First-principles data

Formula, System, Functional, Remark, Thermodynamically stable charge state with EF at the 4H-SiC valence band maximum [e], Equilibrium defect charge with EF aligned to the bottom of the conduction band of 4H-SiC [e]
P on Si's site with added H near the interface of nitrided SiO2 on 4H-SiC(11-20), "interface 1, depth 2.2 Å on the 4H-SiC side", HSE06, one site in one model; shallow levels aren't counted; its depth differs with its charge, 2, 0.00